DFT results

compound, symmetry, system, method, remark, result
A15 Mo3Si, Pm-3n, -, PBEsol, not checked against measurements, squared Drude plasma energy 33.3 eV²
lutetium iridium boride LuIr3B2, P6/mmm, -, RPBE, not checked against measurements; the lattice has imaginary phonons at 295 K in one or more functionals, squared Drude plasma energy (along a) 8.80 eV²; squared Drude plasma energy (along c) 39.1 eV²
rock salt SnP, Fm-3m, -, r2SCAN, not checked against measurements, squared Drude plasma energy 77.6 eV²
Ti5Si3, P63/mcm, -, PBEsol, not checked against measurements, squared Drude plasma energy (along a) 4.90 eV²; squared Drude plasma energy (along c) 9.23 eV²
B19 MoIr, Pmma, -, PBEsol, not checked against measurements, squared Drude plasma energy (along a) 50.8 eV²; squared Drude plasma energy (along b) 51.6 eV²; squared Drude plasma energy (along c) 42.6 eV²
half-Heusler MgPtSb, -, -, r2SCAN, not checked against measurements, squared Drude plasma energy 39.5 eV²
D022 Al3Nb, I4/mmm, D022 structure, r2SCAN+SOC, not checked against measurements, squared Drude plasma energy (along a) 2.12 eV²; squared Drude plasma energy (along c) 2.28 eV²
SrAg2Si2, I4/mmm, -, RPBE, not checked against measurements, squared Drude plasma energy (along a) 22.3 eV²; squared Drude plasma energy (along c) 34.1 eV²
Cu2TiAl intermetallic, Fm-3m, -, RPBE, not checked against measurements, squared Drude plasma energy 20.6 eV²
Li2AuGa intermetallic, F-43m, -, r2SCAN+SOC, not checked against measurements, squared Drude plasma energy 58.9 eV²
CsCl-type RuSi, -, -, r2SCAN+SOC, not checked against measurements, squared Drude plasma energy 31.0 eV²
LuOs2 intermetallic, P63/mmc, -, r2SCAN, not checked against measurements, squared Drude plasma energy (along a) 11.0 eV²; squared Drude plasma energy (along c) 27.3 eV²
L21 MgNi2Sn, -, -, PBEsol, not checked against measurements, squared Drude plasma energy 42.1 eV²
D022 Al3Hf, I4/mmm, D022 structure, r2SCAN+SOC, not checked against measurements, squared Drude plasma energy (along a) 26.1 eV²; squared Drude plasma energy (along c) 22.2 eV²
Al5Mo intermetallic, R-3c, -, RPBE, not checked against measurements, squared Drude plasma energy (along a) 13.7 eV²; squared Drude plasma energy (along c) 15.8 eV²
L12 Cu3Au, -, -, RPBE, not checked against measurements, squared Drude plasma energy 53.7 eV²
Cu2Cd Laves phase, P63/mmc, -, PBEsol, not checked against measurements, squared Drude plasma energy (along a) 51.0 eV²; squared Drude plasma energy (along c) 40.9 eV²
half-Heusler MgNiSb, F-43m, -, r2SCAN+SOC, not checked against measurements, squared Drude plasma energy 33.2 eV²
lutetium nickel germanide LuNi2Ge2, I4/mmm, -, RPBE, not checked against measurements, squared Drude plasma energy (along a) 18.0 eV²; squared Drude plasma energy (along c) 31.7 eV²
LiBi, P4/mmm, -, r2SCAN, not checked against measurements, squared Drude plasma energy (along a) 97.4 eV²; squared Drude plasma energy (along c) 31.3 eV²
ScCu2Si2, I4/mmm, -, RPBE, not checked against measurements, squared Drude plasma energy (along a) 19.9 eV²; squared Drude plasma energy (along c) 15.4 eV²
Rh, Fm-3m, -, r2SCAN+SOC, not checked against measurements, squared Drude plasma energy 100 eV²
NaCl-type SnAs, -, -, r2SCAN, not checked against measurements, squared Drude plasma energy 77.3 eV²
Ti2AlN MAX phase, -, -, r2SCAN, not checked against measurements, squared Drude plasma energy (along a) 17.3 eV²; squared Drude plasma energy (along c) 11.8 eV²